bcc Mo Σ13(510)[001] symmetric tilt GB with Mn solute, taking the place of molybdenum atoms, 3.95 solute atoms per square nanometre; LDA (remark: the functionals differ on the solute's moment); magnetic moment of the Mn solute 0.00 μB
manganese-containing Σ = 3 (111)[1-10] symmetrical tilt (coherent twin) boundary in face-centred cubic Ir, taking the place of iridium atoms, 5.21 solute atoms per square nanometre; LDA; magnetic moment of the Mn solute 2.08 μB